1. triclinic TiAg2BaTeS2Se [P1]: SevenNet-l3i5 (machine-learned potential) K0 20 GPa